DFT results

Task: estimate the DFT-PBE result for Hf4 N5 Nb1 (I4/mmm) (-1.2% biaxial strain in the (100) plane).
Answer: lattice constant c 22.38 Å, density 12.85 g/cm³, mean distance to the nearest neighbour 2.222 Å, shortest distance from N to its first shell of neighbours 2.175 Å, longest distance from N to its first shell of neighbours 2.263 Å and strain normal to the (100) plane 0.962 %

Task: estimate the PW91 result for tetragonal SrTiO$_{3}$ (-3.6% biaxial strain in the (001) plane) (remark: doubtful).
Answer: hole mass (harmonic mean over directions) 4.525 m_e